Computed values

We ran HSE06-D3(BJ)//r2SCAN+rVV10 on a full inhibitor layer of chlorotrimethylsilane (bound by SiMe3Cl + H* → SiC3H9* + HCl) on amorphous HfO2 surface bearing 6.7 OH groups per nm² (1.19 nm² cell, 2.5 molecules per nm²) (remark: r2SCAN+rVV10 missed its lab check on layers' densities and losses; one patch of a glass that a learned potential made) and found that its mean reaction energy per molecule is -0.34 eV and its reaction energy of putting back the most weakly held molecule is -0.20 eV.
We ran ωB97M-V//r2SCAN+rVV10 on a full inhibitor layer of isopropanol (bound by iPrOH + OH* → C3H7O* + H2O) on amorphous Al2O3 with 7.2 OH per nm² (1.11 nm² cell, 3.6 molecules per nm²) (remark: r2SCAN+rVV10 missed its lab check on layers' densities and losses; one patch of a glass that a learned potential made; the slab has a lower form) and found that its mean reaction energy per molecule is -0.27 eV and its reaction energy of putting back the most weakly held molecule is -0.19 eV.
When a full inhibitor layer of HCOOH (bound by HCOOH → CHO2* + ½ H2) on bare (110) face of molybdenum (1.54 nm² cell, 7.2 molecules per nm²) is calculated with rev-vdW-DF2//r2SCAN+rVV10 (remark: r2SCAN+rVV10 missed its lab check on layers' densities and losses; the full layer is bonded otherwise than a lone molecule), the mean reaction energy per molecule is -2.05 eV and the reaction energy of putting back the most weakly held molecule is -2.00 eV.